First-principles data

HSE run on interstitial H near the SiO2/Si0.5Ge0.5(001) interface, with Si0.5Ge0.5 strained to match Si, amorphous SiO2 layer, 1.1 Å away from interface 2, bonded to 2 silicon atom(s) when the charge is +1 and 1 when it is -1 (remark: one site in one model; its rebonding leaves an atom further out short of a bond; its depth differs with its charge; this method missed its lab check; includes rebonding) finished: position of the vertical 0 → -1 level above the top of the valence band of Si0.5Ge0.5 = 0.65 eV, Franck-Condon shift in the final state of the 0 → -1 charge transition = 0.39 eV, mass-weighted distortion ΔQ (0/-1) = 7.4 amu^½ Å